First-principles data

Q: What does RPBE ΔSCF on r²SCAN+rVV10 geometries give for a surface Mo atom (bonded to 10 Mo, and to O of the adsorbate; 0.1 Å above the adsorbate-free surface's top heavy atom; one of 2 alike) beside intact adsorbed CO2 on adsorbate-free Mo (110) facet (adsorption density 0.89 nm⁻²) (remark: at best metastable, as a reacted form is lower)?
A: The binding energy of the Mo 3d5/2 photoemission line (zero at the Fermi level, calibrated using one measured line) is 227.85 eV and the Mo 3d5/2 CLS relative to the substrate component is -0.05 eV.

Task: estimate the RPBE ΔSCF on r²SCAN+rVV10 geometries result for a Mo atom (in Cl4Mo; bonded to 4 Cl, and to Ru of the surface) of the adsorbed product of the step MoCl5 → MoCl4* + Cl* on adsorbate-free Ru (0001) facet (adsorption density 0.99 nm⁻²) (remark: its lab check passed, but had no case like this; its calibration, in a metal, may not carry over; the product may have lower forms; about the mean of a spin-split line; less sure for a transition metal in a compound).
Answer: binding energy of the Mo 3d5/2 photoemission line (zero at the Fermi level, calibrated using one measured line) 228.12 eV